DFT results

Within LDA, a sheet of Ga2TeSe in R3m (3 layers) is found to have a cleaving energy of 0.18 J/m2.
A sheet of BiSbTe3 in R3m (3 layers) was studied in LDA, where its cleaving energy equals 0.31 J/m2.
Within LDA, a two-dimensional (2D) nanosheet of 1T-VS2 (2 layers) is found to have a cleaving energy of 0.33 J/m2.
A two-dimensional (2D) nanosheet of 2H epsilon-GaSe (1 layer) was studied in PET-MAD-S 1.6+D3(BJ) (machine-learned potential), where its cleaving energy equals 0.30 J/m2.
Within PBE+D3(BJ), a two-dimensional (2D) nanosheet of Sb2Te3 in No. 166 (1 layer) is found to have a cleaving energy of 0.48 J/m2.
Within PBE+D3(BJ), a sheet of SnSSe in P63mc (1 layer) is found to have a cleaving energy of 0.35 J/m2.
Within PBE+D3(BJ), a sheet of In4TeSSe2 in Cm (1 layer) is found to have a cleaving energy of 0.30 J/m2.
A two-dimensional (2D) nanosheet of BiSbI6 in No. 149 (1 layer) was studied in PBE+D3(BJ), where its cleaving energy equals 0.20 J/m2.
Within r2SCAN+D3(BJ), a two-dimensional (2D) nanosheet of cadmium chloride (CdCl2) in No. 166 (1 layer) is found to have a cleaving energy of 0.19 J/m2.
A sheet of Bi5SbTe9 in Cm (2 layers) was studied in PBE+D3(BJ), where its cleaving energy equals 0.45 J/m2.
Within PBEsol+D3(BJ), a sheet of α-SnO in P4/nmm (3 layers) is found to have a cleaving energy of 0.97 J/m2.
Within LDA, a two-dimensional (2D) nanosheet of 4H(b)-TaSe2 (1 layer) is found to have a cleaving energy of 0.53 J/m2.